Simulation summary

Q: What does DFT-LDA give for Zn₂TiSi [No. 123] (-1% biaxial strain parallel to (001))?
A: The density of states within about 0.2 eV of the Fermi level is 0.298 states/eV per atom, the mean Fermi velocity is 6.259 10⁵ m/s, the energy relative to the unstrained cell is 2.524 meV/atom and the mean in-plane stress, positive in tension is -3.081 GPa.

Task: estimate the r2SCAN meta-GGA result for Mg4ZnAl [I422].
Answer: density of states within about 0.2 eV of the Fermi level 0.369 states/eV per atom, Drude plasma energy (mean over directions) 6.672 eV, Drude plasma energy (in the basal plane) 6.492 eV, Drude plasma energy (along c) 7.019 eV, resistivity times mean free path, ρλ (mean over directions) 11.39 10⁻¹⁶ Ω m² and resistivity times mean free path, ρλ (in the basal plane) 11.86 10⁻¹⁶ Ω m²

Q: What does HSE06 hybrid DFT give for rhombohedral FeF3 [R-3c] (remark: not the ground state; doubtful: two programs disagree under PBEsol)?
A: The calculated band gap is 3.82 eV.

Task: estimate the AM05 result for AgYSi [No. 187].
Answer: density of states within about 0.2 eV of the Fermi level 0.481 states/eV per atom and mean Fermi velocity 5.389 10⁵ m/s

Q: What does GGA-PBEsol give for 4H-carborundum (-1.5% biaxial strain parallel to (101̄0))?
A: The energy relative to the unstrained cell is 8.434 meV/atom and the mean in-plane stress, positive in tension is -8.649 GPa.

Task: estimate the SevenNet-0 (machine-learned potential) result for Ca2Pd4SiGeP2 [Amm2].
Answer: energy of formation -0.84 eV/atom

Q: What does DFT-LDA give for double perovskite Sr2AlTaO6 [Fm-3m] (-1.2% uniaxial strain along [001]) (remark: without LO-TO splitting)?
A: The top optical phonon is 891 cm-1.

Q: What does HSE06 hybrid DFT give for YSO [No. 64]?
A: The bulk modulus is 109 GPa.

Task: estimate the MACE-MPA-0 (machine-learned potential) result for Al₃CuLa₂ [No. 8] (remark: without LO-TO splitting).
Answer: top optical phonon 294 cm-1

Q: What does HSE06 hybrid DFT give for GaAuI₄ [No. 82]?
A: The calculated band gap is 2.91 eV.

Task: estimate the PET-OMAD-S (machine-learned potential) result for stannite GaZn₂CuSe₄.
Answer: mean lattice thermal conductivity at 300 K 9.509 W/(m K), lattice thermal conductivity across the c axis at 300 K 9.399 W/(m K), lattice thermal conductivity along the c axis at 300 K 9.727 W/(m K) and mean lattice thermal conductivity at 300 K with a single isotope of each element 9.712 W/(m K)

Q: What does r2SCAN meta-GGA give for Y₂ZnO₄ [No. 227]?
A: The lattice constant a is 9.264 Å, the density is 5.133 g/cm³, the mean distance to the nearest neighbour is 2.141 Å and the mean distance from Zn to its 4 nearest neighbours is 2.089 Å.